Computed values

| crystal | symmetry | method | result |
|---|---|---|---|
| IrVHf | Imma, no. 74 | r2SCAN meta-GGA | Hf 5d projected DOS at the Fermi level (states/eV per Hf atom) 0.44; V 3d projected DOS at the Fermi level (states/eV per V atom) 0.82; Ir 5d projected DOS at the Fermi level (states/eV per Ir atom) 0.29 |
| Sn₄Pd₂Mn | R3̄m, no. 166 | r2SCAN meta-GGA | Mn 3d projected DOS at the Fermi level (states/eV per Mn atom) 0.31; Pd 4d projected DOS at the Fermi level (states/eV per Pd atom) 0.18; Sn 5s projected DOS at the Fermi level (states/eV per Sn atom) 0.087; Sn 5p projected DOS at the Fermi level (states/eV per Sn atom) 0.32 |